Calculated properties

Compound, Space group, Method, Longitudinal speed of sound in a polycrystal [km/s], Transverse speed of sound in a polycrystal [km/s], Elastic Debye temperature [K]
SnCGeSi5, #25, PET-OMat-S (machine-learned potential), 6.289, 3.633, 446.9
Ba4Te3O, #221, PET-MAD-S 1.6+D3(BJ) (machine-learned potential), 3.601, 2.140, 208.2
Pt2SnSiS2, P21, PBEsol, 5.054, 2.767, 353.5
half-Heusler ScPtSb, -, PBEsol, 4.628, 2.488, 299.9